Simulation summary

crystal  space group  system  method  remark  result
an extra Co atom in amorphous SiO2 with one OH group to six Si  -  Fermi level at mid-gap  r2SCAN+rVV10 on r2SCAN geometries  not checked against measurements; the glass is a bond-switching model  lowest-energy charge state 0.00 e
aluminum nitride  #186  Al-site Ni at an a-type TED, Burgers vector 1/3⟨11-20⟩, line along [0001], glide plane (1-100), core structure: 4 ring, one defect per 10.0 Å of line  HSE06 on r2SCAN geometries  not checked against measurements  most stable charge state at the dislocation core with the Fermi level at mid-gap -1 e; equilibrium charge state q in the bulk for E$_{F}$ = E$_{VBM}$ + E$_{g}$/2 -1 e; core-site defect level (+1/0) above bulk E$_{v}$ 1.06 eV; core-site defect level (0/-1) above bulk E$_{v}$ 1.80 eV; Fermi level above the bulk VBM at which the defect in the bulk changes between charge states +1 and 0 0.16 eV; Fermi level above the bulk VBM at which the defect in the bulk changes between charge states 0 and -1 2.21 eV
silicon  #227  substitutional Te on the Si site at a perfect 60° dislocation, Burgers vector 1/2⟨110⟩, line along ⟨110⟩, glide plane (111), core structure: glide set, with a 5/7 ring and its core atoms paired along the line, one defect per 15.4 Å of line  HSE06 on r2SCAN geometries  not checked against measurements  most stable charge state at the dislocation core with the Fermi level at mid-gap 1 e; equilibrium charge state q in the bulk for E$_{F}$ = E$_{VBM}$ + E$_{g}$/2 2 e; Fermi level above the bulk VBM at which the defect in the bulk changes between charge states +2 and +1 0.76 eV; Fermi level above the bulk VBM at which the defect in the bulk changes between charge states +1 and 0 1.02 eV
an extra Ta atom in hydrogenated amorphous silicon carbonitride (SiCN:H) with 39% H  -  Fermi level at mid-gap  PBEsol on r2SCAN geometries  not checked against measurements; the glass is a bond-switching model; no lower charge was tried; this method may prefer other sites  lowest-energy charge state 1 e
gallium nitride  #186  N-site As at an a-type TED, Burgers vector 1/3⟨11-20⟩, line along [0001], glide plane (1-100), core structure: 8 ring, one defect per 10.4 Å of line  HSE06 on r2SCAN geometries  not checked against measurements  most stable charge state at the dislocation core with the Fermi level at mid-gap 0.00 e; equilibrium charge state q in the bulk for E$_{F}$ = E$_{VBM}$ + E$_{g}$/2 0.00 e; core-site defect level (+2/0) above bulk E$_{v}$ 1.52 eV; core-site defect level (0/-2) above bulk E$_{v}$ 2.51 eV; Fermi level above the bulk VBM at which the defect in the bulk changes between charge states +1 and 0 0.36 eV
germanium  #227  nitrogen replacing germanium at the Shockley partial of 30° character, Burgers vector 1/6⟨112⟩, line along ⟨110⟩, glide plane (111), core structure: glide set, with its core atoms paired along the line, one defect per 16.1 Å of line  HSE06 on r2SCAN geometries  not checked against measurements; an electronic state is unsure  most stable charge state at the dislocation core with the Fermi level at mid-gap -1 e; equilibrium charge state q in the bulk for E$_{F}$ = E$_{VBM}$ + E$_{g}$/2 -1 e; core-site defect level (0/-1) above bulk E$_{v}$ 0.24 eV; Fermi level above the bulk VBM at which the defect in the bulk changes between charge states +1 and 0 0.34 eV; Fermi level above the bulk VBM at which the defect in the bulk changes between charge states 0 and -1 0.36 eV
indium phosphide  #216  Cu substituting for In at the In-core 60° perfect dislocation, Burgers vector 1/2⟨110⟩, line along ⟨110⟩, glide plane (111), core structure: glide set, with a 5/7 ring and a single period, one defect per 16.7 Å of line  HSE06 on r2SCAN geometries  not checked against measurements  most stable charge state at the dislocation core with the Fermi level at mid-gap 0.00 e; equilibrium charge state q in the bulk for E$_{F}$ = E$_{VBM}$ + E$_{g}$/2 -2 e; core-site defect level (0/-2) above bulk E$_{v}$ 1.00 eV; Fermi level above the bulk VBM at which the defect in the bulk changes between charge states 0 and -1 0.21 eV; Fermi level above the bulk VBM at which the defect in the bulk changes between charge states -1 and -2 0.65 eV
magnesium interstitial in amorphous Y$_{2}$O$_{3}$  -  Fermi level at mid-gap  HSE06 on r2SCAN geometries  not checked against measurements; a learned potential made the glass  lowest-energy charge state 2 e
an extra Sb atom in amorphous SiBCN with 8% H  -  Fermi level at mid-gap  HSE06 on r2SCAN geometries  not checked against measurements; the glass is a bond-switching model; the guest binds to a flaw of the glass in some cells; an electronic state is unsure  lowest-energy charge state 0.00 e
borosilicate glass (4 B : 15 Si) with a single Ni interstitial  -  Fermi level at mid-gap  r2SCAN+rVV10 on r2SCAN geometries  not checked against measurements; the glass is a bond-switching model  lowest-energy charge state 1 e
an extra Rh atom in amorphous SiO2 of ordinary density, built by bond switching  -  Fermi level at mid-gap  PBEsol on r2SCAN geometries  not checked against measurements; the glass is a bond-switching model  lowest-energy charge state 0.00 e
silicon carbide  #186  Si-site In at an a-type TED, 4H polytype, Burgers vector 1/3⟨11-20⟩, line along [0001], glide plane (1-100), lowest core structure found, one defect per 10.1 Å of line  HSE06 on r2SCAN geometries  not checked against measurements  most stable charge state at the dislocation core with the Fermi level at mid-gap -1 e; equilibrium charge state q in the bulk for E$_{F}$ = E$_{VBM}$ + E$_{g}$/2 -1 e; core-site defect level (0/-1) above bulk E$_{v}$ 1.35 eV; Fermi level above the bulk VBM at which the defect in the bulk changes between charge states 0 and -1 0.35 eV